Computed values

| formula | symmetry | system | theory | E_ads^RPA(H2O) [eV] | E_ads^RPA(NH3) [eV] | ΔΔE_ads(H2O − NH3) at the RPA level [eV] |
|---|---|---|---|---|---|---|
| L12 TaRh3 | Pm-3m, cubic | (111) surface plane, sites: 1 | RPA, on RPBE's structures | -0.72 | -1.04 | 0.31 |